Relaxed structures from a DFT study of these cases:
- O on C's site with added H near the interface of SiO2 on the polar faces of 4H-SiC
- O on C's site near the interface of SiO2 on the polar faces of 4H-SiC

They can include metastable forms and reference structures, such as a clean host or a free molecule. Learned potentials proposed many of the starting structures, and made any amorphous part.

A periodic cell (C90H9O64Si120, net moment 1 μB), relaxed in r2SCAN:
283
Lattice="11.0972 0 0 -0.4268 11.089 0 -0.8096 0.6209 25.9901" pbc="T T T"
C 4.078 4.637 0.497
C 4.945 1.637 0.635
C 3.187 7.627 0.616
C 10.869 0.11 0.747
C 7.979 1.041 0.718
C 1.902 2.383 0.745
C 0.989 5.303 0.716
C 6.175 6.866 0.686
C 8.294 9.027 0.687
C 2.334 10.561 0.743
C 10.031 3.053 0.77
C 7.05 3.893 0.759
C 9.201 6.07 0.799
C 0.201 8.29 0.789
C 5.32 9.818 0.769
Si 3.641 2.901 1.222
Si 2.771 5.855 1.16
Si 6.614 2.177 1.327
Si 5.756 5.134 1.279
Si 7.871 7.323 1.339
Si 4.895 8.087 1.32
Si 1.912 8.82 1.331
Si 7.051 10.321 1.253
Si 4.049 11.044 1.346
Si 1.477 0.662 1.364
Si 0.623 3.58 1.369
Si 8.756 4.322 1.37
Si -0.208 6.588 1.422
Si 10.001 9.5 1.364
Si 9.653 1.363 1.475
C 3.638 2.901 3.148
C 2.769 5.846 3.116
C 1.489 0.669 3.245
C 6.617 2.155 3.214
C 0.64 3.611 3.248
C 8.758 4.365 3.24
C 5.747 5.117 3.179
C 7.894 7.323 3.222
C 4.896 8.075 3.204
C 1.923 8.808 3.22
C 10.019 9.523 3.247
C 7.054 10.312 3.173
C 4.052 11.038 3.225
C 9.627 1.386 3.308
C -0.202 6.576 3.276
Si 6.191 0.429 3.836
Si 3.204 1.181 3.841
Si 5.329 3.393 3.819
Si 2.361 4.129 3.81
Si 7.457 5.598 3.839
Si 4.466 6.346 3.813
Si 1.516 7.075 3.843
Si 6.609 8.574 3.825
Si 0.233 1.897 3.905
Si 8.331 2.639 3.854
Si 10.468 4.848 3.876
Si 9.6 7.807 3.878
Si 3.624 9.309 3.852
Si 0.637 10.029 3.871
Si 8.745 10.753 3.883
C 6.192 0.421 5.726
C 3.205 1.177 5.746
C 8.345 2.643 5.722
C 5.336 3.388 5.717
C 2.367 4.129 5.726
C 7.461 5.599 5.733
C 4.47 6.351 5.72
C 1.512 7.078 5.741
C 6.605 8.569 5.727
C 3.624 9.306 5.748
C 0.229 1.9 5.781
C 10.471 4.855 5.756
C 9.602 7.811 5.762
C 0.64 10.034 5.769
C 8.742 10.758 5.767
Si 6.64 2.153 6.302
Si 5.745 5.118 6.348
Si 1.504 0.672 6.4
Si 9.608 1.401 6.366
Si 3.638 2.897 6.371
Si 0.664 3.631 6.376
Si 8.757 4.368 6.351
Si 2.781 5.848 6.381
Si -0.197 6.583 6.366
Si 7.88 7.332 6.356
Si 4.899 8.074 6.371
Si 1.924 8.802 6.387
Si 10.026 9.535 6.394
Si 7.029 10.282 6.384
Si 4.056 11.027 6.366
C 6.669 2.156 8.147
C 9.611 1.397 8.238
C 8.762 4.37 8.227
C 5.735 5.123 8.234
C -0.197 6.588 8.243
C 7.871 7.339 8.233
C 1.502 0.674 8.296
C 3.656 2.878 8.289
C 0.675 3.628 8.257
C 2.774 5.841 8.283
C 4.894 8.079 8.273
C 1.922 8.804 8.28
C 10.022 9.54 8.281
C 7.021 10.286 8.282
C 4.053 11.035 8.269
Si 5.004 1.666 8.774
Si 10.062 3.112 8.843
Si 7.021 3.878 8.794
Si 9.176 6.124 8.822
Si 7.912 0.925 8.882
Si 1.943 2.4 8.939
Si 4.046 4.606 8.931
Si 1.065 5.349 8.915
Si 6.169 6.842 8.89
Si 3.195 7.568 8.927
Si 0.207 8.305 8.906
Si 8.302 9.052 8.903
Si 5.31 9.805 8.937
Si 2.35 10.529 8.923
Si -0.644 11.269 8.908
O 5.388 1.654 10.374
C 6.992 3.874 10.648
C 10.044 3.101 10.705
C 9.153 6.126 10.672
C 7.922 0.923 10.801
C 1.889 2.409 10.847
C 4.018 4.614 10.842
C 1.04 5.343 10.828
C 6.15 6.836 10.789
C 3.177 7.569 10.838
C 0.171 8.284 10.799
C 8.277 9.05 10.799
C 2.283 10.49 10.813
C -0.663 11.27 10.802
C 5.273 9.821 10.859
Si 8.73 4.365 11.091
Si 6.664 2.183 11.337
Si 1.463 0.671 11.43
Si 9.602 1.423 11.448
Si 5.755 5.086 11.39
Si -0.275 6.556 11.41
Si 7.866 7.301 11.394
Si 1.864 8.774 11.442
Si 9.998 9.541 11.405
Si 7.006 10.296 11.445
Si 0.587 3.625 11.47
Si 2.745 5.841 11.481
Si 4.88 8.064 11.488
Si 3.483 2.982 11.686
Si 3.896 10.882 11.652
H 4.019 1.353 11.776
C 8.703 4.33 12.815
C 1.459 0.669 13.292
C 6.525 2.139 13.28
C 5.784 5.065 13.267
C -0.318 6.517 13.318
C 7.875 7.26 13.294
C 1.845 8.776 13.323
C 9.992 9.55 13.276
C 6.998 10.27 13.335
C 9.556 1.442 13.428
C 0.523 3.618 13.427
C 2.746 5.852 13.392
C 4.894 8.031 13.433
C 3.974 10.893 13.547
C 3.501 2.952 13.617
Si 8.303 2.857 13.844
Si 7.597 5.423 13.798
Si 10.151 4.772 13.863
Si 4.523 6.276 13.94
Si 1.383 7.06 13.933
Si 9.568 7.805 13.862
Si 0.591 10.032 13.911
Si 8.704 10.769 13.938
Si 6.137 0.402 13.97
Si 3.132 1.131 14.037
Si 0.195 1.867 14.012
Si 5.307 3.399 13.957
Si 6.637 8.514 13.978
Si 2.177 4.208 14.117
Si 3.52 9.157 14.108
C 8.655 4.375 15.139
H 1.226 7.136 15.382
O 9.511 7.943 15.494
O 6.094 0.504 15.585
O 5.555 3.599 15.588
O 4.757 6.121 15.568
O 6.966 8.567 15.612
O 0.63 10.198 15.56
O 8.713 10.521 15.572
O 2.917 1.005 15.664
O 0.392 1.647 15.675
O 1.841 4.53 15.714
O 3.273 8.859 15.709
Si 8.466 9.011 16.147
H 8.617 4.395 16.226
Si 1.482 0.527 16.262
Si 5.157 4.863 16.522
H 10.381 1.769 17.102
Si 2.351 5.102 17.145
Si 6.212 0.766 17.16
O 2.421 6.714 17.192
Si 3.05 8.206 17.183
O 7.435 1.798 17.354
O 3.83 4.481 17.368
O 6.226 5.257 17.665
O 8.742 8.97 17.715
O 4.871 1.468 17.759
O 4.524 8.16 17.828
O 6.045 10.406 17.858
O 1.182 11.489 17.861
O 10.009 1.547 17.968
O 2.069 9.09 18.12
Si 8.601 2.167 18.407
O 1.479 4.549 18.388
O 8.716 3.79 18.532
Si 5.562 9.07 18.65
O 8.941 6.497 18.721
Si 8.38 8.003 18.956
Si 1.46 10.321 18.977
O 6.769 8.075 19.055
Si 4.539 2.209 19.167
O 2.971 2.567 19.321
Si 5.857 5.039 19.266
O 5.453 3.489 19.447
Si 8.688 5.09 19.5
Si 1.867 3.671 19.703
H 4.806 5.94 19.73
O 0.044 10.019 19.677
O 8.161 1.46 19.796
O 4.844 9.556 19.999
O 7.207 5.24 20.139
O 2.492 10.672 20.198
O 4.972 1.154 20.304
O 0.508 2.978 20.251
O 9.022 8.61 20.297
O 9.786 4.879 20.662
Si 4.048 10.763 20.691
Si 10.073 9.704 20.844
O 2.431 4.625 20.917
Si 8.66 1.179 21.3
Si -0.539 3.616 21.327
O 9.252 11.005 21.343
O 9.489 2.499 21.76
O 1.063 6.708 21.754
O -0.237 9.035 22.091
O 7.339 0.932 22.219
Si 1.646 5.254 22.195
O 4.51 10.665 22.242
O 0.39 4.243 22.524
Si 0.203 7.645 22.758
Si 5.619 11.52 23.077
O 9.975 6.799 23.194
O 2.529 5.525 23.524
O 5.228 1.573 23.84
O 1.152 7.924 24.047
O 8.844 4.466 24.091
O 4.111 3.706 24.211
O 9.794 2.038 24.313
O 5.093 5.992 24.301
O 3.95 8.183 24.257
O 6.694 8.247 24.263
O 2.406 10.119 24.323
O 8.718 10.383 24.319
O 6.166 10.649 24.311
O 0.014 11.23 24.319
O 2.626 1.588 24.356
Si 9.605 5.881 24.463
Si 3.69 5.182 24.604
Si 4.078 2.212 24.744
Si 5.337 7.516 24.807
Si 2.457 8.564 24.757
Si 7.331 9.671 24.826
Si 1.512 11.319 24.891
Si 9.65 11.627 24.874
Si 8.818 3.125 25.033
O 7.468 2.14 25.309
O -0.078 5.668 25.276
O 8.568 6.776 25.342
H 1.01 3.016 25.64
H 6.272 4.505 25.654
H -0.628 8.865 25.684
H 4.475 10.448 25.667

A periodic cell (C90H9O64Si120, charge +1), relaxed in r2SCAN:
283
Lattice="11.0972 0 0 -0.4268 11.089 0 -0.8096 0.6209 25.9901" pbc="T T T"
C 4.077 4.617 0.506
C 4.944 1.619 0.64
C 3.185 7.607 0.62
C 7.977 1.024 0.723
C 0.987 5.285 0.72
C 6.173 6.845 0.691
C 8.291 9.009 0.688
C 2.331 10.542 0.748
C 10.866 0.094 0.75
C 1.901 2.365 0.752
C 10.03 3.034 0.776
C 7.049 3.873 0.767
C 9.199 6.05 0.806
C 0.198 8.271 0.793
C 5.318 9.798 0.772
Si 3.64 2.882 1.226
Si 2.769 5.835 1.161
Si 6.611 2.158 1.331
Si 5.754 5.113 1.284
Si 7.869 7.304 1.338
Si 4.893 8.066 1.319
Si 1.91 8.8 1.33
Si 7.049 10.303 1.252
Si 4.047 11.025 1.346
Si 1.474 0.643 1.365
Si 0.622 3.563 1.372
Si 8.754 4.301 1.375
Si -0.21 6.568 1.425
Si 9.998 9.481 1.361
Si 9.65 1.346 1.478
C 2.766 5.823 3.125
C 6.612 2.134 3.224
C 3.636 2.88 3.159
C 5.745 5.093 3.189
C 7.891 7.301 3.226
C 4.894 8.052 3.207
C 1.919 8.786 3.224
C 10.017 9.503 3.249
C 7.052 10.292 3.177
C 4.05 11.017 3.231
C 1.485 0.65 3.251
C 9.621 1.369 3.317
C 0.637 3.593 3.258
C 8.753 4.341 3.252
C -0.205 6.555 3.283
Si 6.19 0.409 3.837
Si 3.201 1.16 3.842
Si 5.325 3.368 3.828
Si 2.359 4.106 3.817
Si 7.453 5.576 3.842
Si 4.463 6.322 3.813
Si 1.513 7.053 3.844
Si 6.607 8.552 3.821
Si 3.622 9.285 3.846
Si 0.228 1.878 3.906
Si 8.321 2.616 3.866
Si 10.463 4.827 3.881
Si 9.597 7.787 3.877
Si 0.635 10.008 3.868
Si 8.743 10.733 3.881
C 6.19 0.397 5.734
C 8.326 2.618 5.749
C 5.331 3.36 5.739
C 2.366 4.101 5.747
C 7.454 5.577 5.742
C 4.467 6.322 5.725
C 1.51 7.053 5.749
C 6.604 8.547 5.727
C 3.622 9.278 5.745
C 3.203 1.152 5.755
C 0.222 1.882 5.786
C 10.462 4.834 5.766
C 9.599 7.791 5.765
C 0.638 10.014 5.771
C 8.742 10.739 5.768
Si 6.622 2.121 6.332
Si 1.498 0.655 6.395
Si 9.602 1.379 6.369
Si 3.637 2.864 6.387
Si 0.656 3.612 6.379
Si 8.745 4.347 6.358
Si 5.74 5.093 6.354
Si 2.779 5.824 6.385
Si -0.202 6.564 6.366
Si 7.878 7.31 6.353
Si 4.9 8.045 6.358
Si 1.923 8.78 6.38
Si 10.025 9.516 6.389
Si 7.034 10.258 6.377
Si 4.056 10.996 6.351
C 9.606 1.38 8.247
C 6.636 2.112 8.214
C 8.744 4.348 8.243
C 5.727 5.091 8.25
C -0.202 6.574 8.249
C 7.869 7.317 8.234
C 1.497 0.666 8.296
C 3.656 2.835 8.341
C 0.662 3.618 8.264
C 2.774 5.816 8.296
C 4.898 8.04 8.261
C 1.923 8.786 8.28
C 10.024 9.525 8.279
C 7.032 10.262 8.277
C 4.059 10.983 8.256
Si 4.976 1.583 8.811
Si 10.049 3.098 8.847
Si 7.004 3.848 8.811
Si 9.171 6.107 8.823
Si 7.918 0.893 8.892
Si 1.918 2.394 8.949
Si 4.04 4.577 8.947
Si 1.057 5.34 8.918
Si 6.173 6.81 8.887
Si 3.2 7.549 8.918
Si 0.209 8.295 8.899
Si 8.312 9.028 8.898
Si 5.333 9.75 8.906
Si 2.347 10.519 8.894
Si -0.645 11.254 8.905
O 5.335 1.309 10.517
C 10.012 3.099 10.712
C 6.942 3.813 10.668
C 9.152 6.115 10.675
C 7.94 0.892 10.815
C 1.031 5.355 10.835
C 6.159 6.8 10.789
C 3.191 7.569 10.831
C 0.203 8.309 10.794
C 8.303 9.029 10.797
C 5.327 9.748 10.822
C 2.366 10.577 10.787
C -0.649 11.267 10.802
C 1.815 2.446 10.858
C 4.009 4.578 10.875
Si 8.704 4.354 11.098
Si 1.468 0.695 11.428
Si 6.701 2.126 11.392
Si 5.747 5.07 11.412
Si -0.271 6.576 11.412
Si 7.872 7.289 11.397
Si 1.905 8.818 11.425
Si 10.015 9.543 11.405
Si 7.04 10.258 11.445
Si 9.617 1.418 11.461
Si 0.529 3.654 11.479
Si 2.73 5.863 11.492
Si 4.904 8.035 11.476
Si 4.055 10.945 11.462
Si 3.336 3.045 11.745
H 4.037 1.77 11.792
C 8.694 4.356 12.822
C 1.461 0.702 13.281
C 6.534 2.175 13.306
C 5.779 5.092 13.282
C -0.313 6.553 13.316
C 7.876 7.279 13.295
C 1.864 8.832 13.295
C 10 9.571 13.274
C 7.008 10.287 13.332
C 9.56 1.463 13.44
C 0.509 3.656 13.437
C 2.738 5.894 13.401
C 4.902 8.067 13.415
C 4.017 11.025 13.372
C 3.464 3.026 13.663
Si 7.595 5.45 13.811
Si 8.315 2.891 13.866
Si 10.145 4.811 13.869
Si 4.52 6.316 13.946
Si 1.387 7.118 13.923
Si 9.569 7.831 13.867
Si 0.595 10.068 13.904
Si 8.713 10.786 13.945
Si 6.157 0.437 13.96
Si 3.133 1.178 14.005
Si 0.201 1.898 14.018
Si 5.297 3.442 13.993
Si 6.645 8.536 13.981
Si 3.542 9.234 14.035
Si 2.144 4.272 14.161
C 8.657 4.41 15.15
H 1.225 7.233 15.368
O 9.511 7.962 15.495
O 0.625 10.222 15.549
O 6.048 0.496 15.57
O 2.955 0.962 15.624
O 5.553 3.637 15.611
O 4.776 6.171 15.564
O 6.968 8.583 15.61
O 3.32 8.98 15.649
O 8.713 10.536 15.575
O 0.439 1.685 15.669
O 1.79 4.603 15.738
H 8.626 4.432 16.236
Si 8.466 9.027 16.156
Si 1.508 0.543 16.253
Si 5.156 4.917 16.536
Si 6.213 0.781 17.148
H 10.408 1.826 17.131
O 2.442 6.801 17.123
Si 3.084 8.292 17.125
Si 2.342 5.192 17.155
O 7.44 1.814 17.315
O 3.812 4.545 17.349
O 6.221 5.311 17.675
O 8.743 8.981 17.719
O 4.872 1.476 17.752
O 4.555 8.211 17.766
O 6.081 10.431 17.843
O 1.615 0.441 17.851
O 10.003 1.56 17.966
O 2.107 9.162 18.072
Si 8.59 2.178 18.397
O 1.491 4.658 18.416
O 8.697 3.801 18.524
Si 5.576 9.101 18.633
O 8.929 6.502 18.708
Si 8.378 8.009 18.959
Si 1.465 10.354 18.965
O 6.766 8.098 19.059
Si 4.532 2.235 19.153
O 2.967 2.618 19.271
Si 5.855 5.067 19.277
O 5.455 3.512 19.413
Si 8.682 5.099 19.499
Si 1.875 3.72 19.698
H 4.798 5.958 19.747
O 0.051 10.015 19.652
O 8.143 1.463 19.779
O 4.826 9.594 19.958
O 7.205 5.257 20.147
O 0.513 3.015 20.22
O 2.482 10.702 20.196
O 4.948 1.192 20.305
O 9.033 8.604 20.294
O 9.781 4.888 20.656
Si 4.042 10.791 20.681
Si 10.085 9.705 20.83
O 2.45 4.631 20.936
Si 8.661 1.179 21.281
Si -0.536 3.624 21.312
O 9.257 11.008 21.314
O 9.499 2.496 21.734
O 1.064 6.705 21.76
O -0.229 9.035 22.08
O 7.347 0.931 22.212
Si 1.647 5.254 22.206
O 4.518 10.672 22.224
O 0.389 4.24 22.517
Si 0.199 7.645 22.757
Si 5.627 11.515 23.071
O 9.973 6.798 23.2
O 2.52 5.52 23.542
O 5.234 1.561 23.846
O 8.847 4.452 24.095
O 1.143 7.922 24.051
O 4.101 3.689 24.213
O 9.789 2.021 24.309
O 5.092 5.97 24.309
O 3.949 8.163 24.262
O 6.692 8.227 24.269
O 2.414 10.105 24.331
O 8.72 10.363 24.321
O 6.169 10.632 24.299
O 0.014 11.213 24.324
O 2.626 1.571 24.362
Si 9.605 5.87 24.464
Si 3.687 5.166 24.61
Si 4.078 2.195 24.745
Si 5.336 7.495 24.81
Si 2.456 8.548 24.758
Si 7.329 9.653 24.822
Si 1.513 11.301 24.893
Si 9.648 11.61 24.873
Si 8.818 3.11 25.034
O 7.468 2.124 25.316
O -0.079 5.652 25.281
O 8.566 6.757 25.35
H 1.011 2.999 25.647
H 6.27 4.485 25.662
H -0.63 8.842 25.688
H 4.474 10.429 25.67

A periodic cell (C90H9O64Si120, charge -1), relaxed in r2SCAN:
283
Lattice="11.0972 0 0 -0.4268 11.089 0 -0.8096 0.6209 25.9901" pbc="T T T"
C 4.064 4.623 0.495
C 4.933 1.623 0.63
C 3.173 7.611 0.613
C 10.852 0.097 0.745
C 7.964 1.028 0.718
C 1.887 2.37 0.743
C 0.974 5.289 0.715
C 6.162 6.849 0.682
C 8.278 9.013 0.683
C 2.318 10.547 0.739
C 10.017 3.039 0.77
C 7.036 3.877 0.759
C 9.185 6.054 0.799
C 0.182 8.274 0.783
C 5.306 9.802 0.763
Si 3.627 2.886 1.222
Si 2.756 5.84 1.162
Si 6.599 2.163 1.331
Si 5.743 5.117 1.282
Si 7.856 7.308 1.34
Si 4.882 8.071 1.316
Si 1.893 8.803 1.325
Si 7.036 10.307 1.255
Si 4.035 11.029 1.344
Si 1.46 0.648 1.364
Si 0.608 3.566 1.373
Si 8.74 4.305 1.377
Si -0.225 6.572 1.424
Si 9.984 9.486 1.364
Si 9.636 1.351 1.48
C 3.622 2.885 3.144
C 2.752 5.828 3.112
C 1.468 0.655 3.241
C 6.598 2.138 3.214
C 0.621 3.595 3.25
C 8.739 4.345 3.246
C 5.732 5.098 3.178
C 7.877 7.306 3.22
C 4.883 8.054 3.194
C 1.901 8.788 3.208
C 10 9.508 3.244
C 7.038 10.297 3.171
C 4.035 11.019 3.219
C 9.605 1.373 3.312
C -0.222 6.558 3.274
Si 6.175 0.414 3.839
Si 3.184 1.165 3.838
Si 5.312 3.374 3.827
Si 2.344 4.11 3.815
Si 7.441 5.582 3.847
Si 4.451 6.325 3.813
Si 1.497 7.056 3.841
Si 6.593 8.558 3.828
Si 3.605 9.282 3.836
Si 0.211 1.882 3.913
Si 8.305 2.62 3.874
Si 10.448 4.831 3.885
Si 9.583 7.792 3.882
Si 0.62 10.013 3.869
Si 8.727 10.739 3.89
C 6.171 0.402 5.724
C 3.183 1.157 5.733
C 8.307 2.622 5.747
C 5.317 3.369 5.722
C 2.348 4.107 5.726
C 7.445 5.585 5.736
C 4.456 6.325 5.713
C 1.492 7.053 5.732
C 6.591 8.555 5.726
C 3.603 9.266 5.714
C 0.199 1.885 5.785
C 10.446 4.836 5.76
C 9.586 7.797 5.761
C 0.623 10.018 5.761
C 8.723 10.745 5.769
Si 6.599 2.129 6.344
Si 4.029 10.982 6.327
Si 1.482 0.66 6.401
Si 9.577 1.385 6.393
Si 3.621 2.875 6.379
Si 0.643 3.615 6.386
Si 8.731 4.35 6.372
Si 5.731 5.098 6.359
Si 2.765 5.827 6.382
Si -0.216 6.565 6.372
Si 7.866 7.318 6.365
Si 4.884 8.048 6.363
Si 1.906 8.777 6.375
Si 10.011 9.524 6.399
Si 7.013 10.27 6.396
C 6.594 2.125 8.212
C 8.732 4.349 8.244
C 5.728 5.104 8.237
C -0.214 6.574 8.244
C 7.863 7.33 8.237
C 4.015 10.952 8.183
C 1.479 0.67 8.285
C 9.569 1.389 8.264
C 3.644 2.854 8.29
C 0.655 3.618 8.258
C 2.764 5.821 8.274
C 4.886 8.045 8.254
C 1.903 8.775 8.258
C 10.01 9.536 8.278
C 7.007 10.282 8.287
Si 4.916 1.551 8.761
Si 6.989 3.853 8.839
Si 9.161 6.108 8.835
Si 10.046 3.103 8.863
Si 4.044 4.594 8.946
Si 1.056 5.34 8.917
Si 6.165 6.823 8.897
Si 3.188 7.551 8.919
Si 0.195 8.296 8.902
Si 8.293 9.051 8.912
Si 5.301 9.764 8.922
Si 2.322 10.504 8.884
Si -0.665 11.271 8.919
Si 7.858 0.926 8.95
Si 1.934 2.4 8.956
O 5.131 1.152 10.361
C 10.062 3.106 10.721
C 6.979 3.873 10.683
C 9.161 6.126 10.683
C 1.973 2.451 10.843
C 4.036 4.657 10.835
C 1.051 5.357 10.822
C 6.173 6.84 10.792
C 3.187 7.577 10.823
C 0.192 8.307 10.79
C 8.293 9.069 10.802
C 5.29 9.766 10.832
C 2.313 10.52 10.762
C -0.673 11.302 10.806
C 7.805 0.982 10.869
Si 8.731 4.354 11.119
Si 1.5 0.716 11.408
Si 5.764 5.106 11.405
Si -0.256 6.572 11.404
Si 7.883 7.316 11.396
Si 1.899 8.811 11.415
Si 10.016 9.566 11.401
Si 6.996 10.309 11.449
Si 9.552 1.448 11.47
Si 0.64 3.627 11.464
Si 2.762 5.853 11.466
Si 4.901 8.06 11.471
Si 3.976 11.02 11.458
Si 6.423 2.294 11.559
Si 3.765 2.936 11.707
H 3.664 1.32 11.937
C 8.741 4.34 12.845
C 1.499 0.691 13.27
C 5.823 5.086 13.297
C -0.275 6.551 13.306
C 7.911 7.282 13.293
C 1.894 8.818 13.293
C 10.028 9.571 13.273
C 7.035 10.284 13.344
C 9.603 1.463 13.446
C 0.574 3.643 13.421
C 2.78 5.877 13.381
C 4.929 8.05 13.414
C 4.07 10.966 13.425
C 6.652 2.183 13.503
C 3.569 2.989 13.652
Si 7.647 5.448 13.817
Si 8.375 2.885 13.928
Si 10.207 4.808 13.859
Si 4.554 6.303 13.938
Si 1.43 7.099 13.905
Si 9.606 7.829 13.855
Si 0.632 10.063 13.887
Si 8.742 10.79 13.938
Si 6.194 0.424 14.007
Si 3.196 1.16 13.965
Si 0.247 1.887 13.993
Si 5.361 3.425 14.037
Si 6.669 8.533 13.969
Si 3.583 9.224 14.038
Si 2.233 4.226 14.106
C 8.757 4.446 15.17
H 1.266 7.193 15.352
O 9.543 7.959 15.492
O 0.659 10.213 15.542
O 6.056 0.384 15.629
O 2.983 0.969 15.607
O 4.767 6.189 15.58
O 6.989 8.568 15.611
O 8.739 10.53 15.578
O 0.455 1.673 15.662
O 5.591 3.682 15.669
O 1.899 4.562 15.709
O 3.331 8.943 15.66
Si 8.487 9.017 16.136
Si 1.544 0.543 16.219
H 8.751 4.506 16.256
Si 5.177 4.957 16.56
H 10.411 1.773 17.085
Si 2.373 5.17 17.132
Si 3.088 8.269 17.122
Si 6.221 0.752 17.169
O 2.433 6.784 17.155
O 7.446 1.794 17.324
O 3.853 4.583 17.418
O 6.233 5.361 17.717
O 8.74 8.966 17.711
O 1.638 0.437 17.831
O 4.885 1.472 17.764
O 4.553 8.199 17.796
O 6.089 10.433 17.934
O 10.024 1.576 17.952
O 2.117 9.144 18.085
Si 8.604 2.172 18.381
O 1.493 4.615 18.378
O 8.695 3.794 18.537
O 8.934 6.495 18.72
Si 5.572 9.082 18.666
Si 1.479 10.357 18.942
Si 8.38 8.004 18.95
O 6.772 8.086 19.093
Si 4.555 2.233 19.156
O 2.989 2.609 19.297
Si 5.862 5.071 19.301
O 5.477 3.509 19.433
Si 8.683 5.092 19.503
Si 1.882 3.711 19.674
O 0.066 10.031 19.651
O 8.17 1.46 19.774
H 4.81 5.945 19.813
O 4.818 9.554 20.004
O 0.526 3.004 20.218
O 7.217 5.249 20.176
O 2.489 10.711 20.186
O 4.973 1.18 20.306
O 9.05 8.604 20.282
O 9.794 4.881 20.654
Si 4.044 10.785 20.681
Si -1.002 9.707 20.816
O 2.441 4.644 20.911
Si 8.67 1.176 21.275
Si -0.525 3.615 21.303
O 9.261 11.002 21.319
O 9.512 2.49 21.736
O 1.051 6.704 21.75
O -0.227 9.036 22.075
O 7.35 0.934 22.206
Si 1.646 5.255 22.188
O 4.507 10.684 22.234
O 0.398 4.234 22.511
Si 0.19 7.644 22.751
Si 5.625 11.529 23.065
O 9.961 6.8 23.194
O 2.521 5.529 23.522
O 5.235 1.582 23.835
O 1.135 7.915 24.044
O 8.838 4.452 24.087
O 4.083 3.694 24.204
O 2.627 1.566 24.347
O 9.778 2.025 24.307
O 5.082 5.976 24.298
O 3.936 8.166 24.255
O 6.676 8.239 24.259
O 2.392 10.103 24.321
O 8.709 10.368 24.316
O 6.163 10.647 24.295
O 0.002 11.224 24.316
Si 9.591 5.872 24.46
Si 3.676 5.172 24.605
Si 4.072 2.2 24.741
Si 5.324 7.501 24.807
Si 2.443 8.548 24.757
Si 7.317 9.662 24.822
Si 1.502 11.305 24.889
Si 9.636 11.615 24.874
Si 8.807 3.114 25.034
O 7.457 2.128 25.309
O -0.093 5.659 25.273
O 8.544 6.754 25.339
H 0.995 3.004 25.638
H 6.26 4.489 25.654
H -0.653 8.847 25.679
H 4.465 10.433 25.661
